Formula & Case & Method & Remark & Result \\
\hline
decomposition of Si$_{3}$H$_{8}$* to SiH$_{3}$SiHSiH$_{3}$* + H* over silicon-terminated Mo$_{3}$Si(110) with preadsorbed chlorine (8.9 atoms/nm²) & 1.35 nm² cell & harmonic transition-state theory on optB88-vdW//rev-vdW-DF2 & the same calculation in rev-vdW-DF2 missed its lab check on clean surfaces' barriers; the saddle has no imaginary mode on a rigid slab; the layer rearranges into a higher form than its reference, and a lower one may exist; the barrier may be too low, as DFT didn't follow the whole path; the saddle is mainly another motion than the bond's breaking & log10 of the forward rate constant in s⁻¹ at 200 °C -17.9; log10 of the forward rate constant in s⁻¹ at 300 °C -13.1; log10 of the forward rate constant in s⁻¹ at 400 °C -9.7; log10 of the reactive sticking probability at 300 °C, assuming no blocking by the layer -25.5 \\
the reaction Ni(dmap)* → Ni* + dmap* on Al-terminated NiAl(100) & dmap: 1-dimethylamino-2-propoxide & harmonic transition-state theory on r2SCAN+rVV10//rev-vdW-DF2 & the same calculation in rev-vdW-DF2 missed its lab check on barriers & log10 of the forward rate constant in s⁻¹ at 200 °C 5.6; log10 of the forward rate constant in s⁻¹ at 300 °C 7.0; log10 of the forward rate constant in s⁻¹ at 400 °C 7.9; log10 of the reverse reaction rate per site in s⁻¹ at unit coverages and 300 °C 9.6 \\